First-principles data

DFT-r2SCAN run on NdCoAl4 (space group Pmma), (001) surface, no spin finished: E_surf = 1.29 J/m2
DFT-r2SCAN run on TlSr2BiO6 (space group C2/m), (11-2) surface finished: E_surf = 0.89 J/m2
r2SCAN+rVV10 run on AgCuAl₂S₄ (space group No. 121), (105)-oriented surface finished: E_surf = 0.73 J/m2
r2SCAN+rVV10 run on CuZn₂GaTe₄ (space group No. 121), (102)-oriented surface finished: E_surf = 0.49 J/m2
DFT-r2SCAN run on La₃As₂Cl (space group No. 71), (011)-oriented surface finished: E_surf = 0.74 J/m2
DFT-r2SCAN run on In₄GeSe₄ (space group No. 205), (100)-oriented surface finished: E_surf = 0.51 J/m2
r2SCAN+rVV10 run on defect chalcopyrite HgAl₂Te₄, (100)-oriented surface finished: E_surf = 0.50 J/m2
DFT-r2SCAN run on Mg₃TeO₆ (space group No. 148), (112̄0)-oriented surface finished: E_surf = 1.32 J/m2